Simulation summary

| Compound | Case | Functional | Remark | Integrated IR absorption intensity per cell, polarised along the surface normal [km/mol] |
|---|---|---|---|---|
| a-SiO₂ surface at a coverage of 4.1 OH/nm² | band of the bend of OH bonded to Si (mixed with the motion of the slab's own bonds; the 3rd highest in wavenumber of 3 such; one mode per cell) at the reacting site before the step O-H* + SiMe2(NMe2)2 → O-SiMe(NMe2)2* + CH4, slab model with a cell area of 1.5 nm² | rev-vdW-DF2 | not checked against measurements; one small patch, and a learned potential made the glass; less sure, as it couples to atoms that were held | 15 |